DFT results

| crystal | symmetry | functional | result |
|---|---|---|---|
| PbSi₃CGe₃ | #160 | r2SCAN meta-GGA | density 5.247 g/cm³; mean distance to the nearest neighbour 2.255 Å; lattice constant a 3.879 Å; lattice constant c 37.98 Å; mean distance from the Pb site to its 3 nearest neighbours 2.373 Å |
| SrAg₂GaGe | #44 | r2SCAN meta-GGA | density 6.792 g/cm³; mean distance to the nearest neighbour 2.759 Å; lattice constant a 4.254 Å; lattice constant b 4.516 Å; lattice constant c 11.35 Å; mean distance from the Ag site to its first shell of neighbours 2.703 Å |
| InGaBSb₃ | #44 | r2SCAN meta-GGA | density 5.765 g/cm³; mean distance to the nearest neighbour 2.543 Å; lattice constant a 4.177 Å; lattice constant b 4.186 Å; lattice constant c 18.47 Å; mean distance from the Sb site to its first shell of neighbours 2.569 Å |
| Zr2AuCd | P4mm | r2SCAN meta-GGA | density 9.848 g/cm³; mean distance to the nearest neighbour 2.950 Å; lattice constant a 3.517 Å; lattice constant c 6.706 Å; mean distance from the Cd site to its 9 nearest neighbours 2.992 Å |